First-principles data

YTh2SiN5 (space group Pna21), gap: G0W0, wavelength: 589, thickness: 500; r²SCAN with independent particles and G0W0's gap, at 589 nm; refractive index n at 589 nm (below the direct band gap): 2.78; refractive-index anisotropy Δn at 589 nm (when below the direct energy gap): 0.027
LiVO2 (space group I41/amd), gap: HSE06, wavelength: 589, thickness: 500; r²SCAN+U with independent particles and HSE06's gap, at 589 nm; refractive index n at 589 nm (below the direct band gap): 2.30; refractive-index anisotropy Δn at 589 nm (when below the direct energy gap): 0.221
TlLuF6 (space group P-6, #174), gap: HSE06, wavelength: 589, thickness: 500; r²SCAN+rVV10 with independent particles and HSE06's gap, at 589 nm; refractive index n at 589 nm (below the direct band gap): 1.66; refractive-index anisotropy Δn at 589 nm (when below the direct energy gap): 0.027